Computed values

HSE06 hybrid DFT predicts that an O atom (bonded to 1 Si at 1.60 Å and 2 Hf at 2.09 to 2.23 Å; 0.1 Å into the amorphous HfO2 from the SiO2/HfO2 interface nearest the channel's lower face) in a stack of HfO2-on-SiO2 dielectric stack on the (001) surface of silicon (remark: one small model of the interface) has an intrinsic-atomic-orbital (IAO) charge of O (ground state) of -0.86 e.
HSE06 hybrid DFT gives an O atom (bonded to 3 Hf at 2.00 to 2.65 Å; 3.8 Å from the defect's centre; 4.2 Å into the amorphous HfO2 from the interface) at a regular Hf atom (as a self-trapping site) (charge -2; 2.0 Å into the amorphous HfO2 from the interface) in a stack of a-HfO2 on a-SiO2 (remark: one small model of the interface; includes a wider rearrangement of the stack) an intrinsic-atomic-orbital (IAO) charge of O (ground state) of -0.79 e.
HSE06 hybrid DFT predicts that an O atom (bonded to 2 Ga at 1.92 to 1.93 Å and 2 Zn at 1.97 to 2.01 Å; 3.5 Å into the amorphous InGaZnO4 from the interface) in a stack of amorphous Al2O3 on amorphous InGaZnO4 (remark: one small model of the interface) has an intrinsic-atomic-orbital (IAO) charge of O (ground state) of -1.00 e.
HSE06 hybrid DFT gives an added O atom (bonded to 1 H at 0.96 Å and 1 Si at 1.65 Å with an angle of 114°; 0.3 Å into the amorphous SiO2 from the interface) at a regular Si-Si bond with added H and OH (charge 0; 0.6 Å into the Si from the interface) in a stack of model 2 of the SiO2/Si(001) interface (remark: one small model of the interface) an intrinsic-atomic-orbital (IAO) charge of O (ground state) of -0.85 e.
HSE06 hybrid DFT predicts that an O atom (bonded to 2 Al at 1.73 to 1.83 Å and 1 Hf at 2.15 Å; 0.6 Å into the amorphous Al2O3 from the interface) in a stack of o-HfO2(100) on a-Al2O3 (remark: one small model of the interface) has an intrinsic-atomic-orbital (IAO) charge of O (ground state) of -0.87 e.